BaSrHfZrO6 (F-43m) / r²SCAN + spin-orbit coupling / valence spin splitting: 0.00 meV / conduction split off energy: 0.16 eV / conduction spin splitting: 0.00 meV
S (Fddd) / r²SCAN + spin-orbit coupling / valence spin splitting: 0.00 meV / valence spin splitting coefficient α: 0.00 eV Å / conduction spin splitting: 0.00 meV / conduction spin splitting coefficient α: 0.00 eV Å
CaIn2As2 (R-3m) / r²SCAN + spin-orbit coupling / valence spin splitting: 0.00 meV / valence spin splitting coefficient α: 0.00 eV Å / conduction spin splitting: 0.00 meV / conduction spin splitting coefficient α: 0.00 eV Å
SrMoN3 (P1) / r²SCAN + spin-orbit coupling / valence spin splitting: 15 meV / conduction spin splitting: 6 meV / conduction spin splitting coefficient α: 0.16 eV Å